{"formula": "missing sulfur atom with 2 added fluorine atoms near the monolayer-WS2/amorphous-HfO2 interface", "case": "1.5 Å into the monolayer WS2 from interface 1", "xc": "HSE06+D3(BJ)", "remark": "one site in one model; this method missed its lab check", "isotropic 17O hyperfine parameter at the most spin-polarized atom in charge state +1 [MHz]": -46.9}